Compound; Symmetry; Case; Method; Surface energy γ [J m⁻²]
CsRu4P3; P4/mmm; (001) surface, another cut; r2SCAN+rVV10; 0.77
AcPt2Si2(20-1) slab; C2/m, No. 12; -; r²SCAN; 1.08